First-principles data

Compound  Space group  System  Functional  Remark  Bond distance r_Nb–O (bond stretched most by the load, compressive strain 27%) [angstrom]  Bond distance r_Nb–O (bond stretched most by the load, compressive strain 28%) [angstrom]  Bond distance r_Nb–O (bond stretched most by the load, compressive strain 28.5%) [angstrom]  Bond distance r_Nb–O (bond stretched most by the load, compressive strain 29%) [angstrom]  Bond distance r_Nb–O (bond stretched most by the load, compressive strain 29.5%) [angstrom]  Bond distance r_Nb–O (bond stretched most by the load, compressive strain 30%) [angstrom]
lithium niobate  R3c  LiNbO3-type structure, in compression along [0001], other stresses relaxed  DFT (r2SCAN)  past the first instability in r2SCAN  2.124  2.141  2.154  2.165  2.180  2.192